Calculated properties

Within r2SCAN molecular dynamics, one impact of a neutral 5 eV H atom on bare (100)-oriented MgO surface (incident along the normal, on a line that passes 1.09 Å from O at the top and 1.11 Å from Mg at the top, slab at 0 K) (remark: one trajectory, not a mean) is found to have a greatest depth of the H (below the host's highest atom, negative above it) of 1.67 Å, a closest approach of the projectile to any Mg atom of 1.34 Å and a closest approach of the projectile to any O atom of 0.78 Å.
Within HSE06 on r2SCAN+rVV10 geometries, a free-standing HfO2 slab (parent phase: tetragonal P42/nmc, orientation: (001), cation layers: 4) (indexed with a = 3.6 Å, b = 3.6 Å, c = 5.2 Å, slab cell relaxed in plane, per-area values normalized to the as-cut area, no adsorbates) (remark: not checked against measurements; the film left that phase as it relaxed, and what it became depends on the search; the k-mesh can miss a band edge) is found to have an electron affinity (mean of both faces) of 2.93 eV.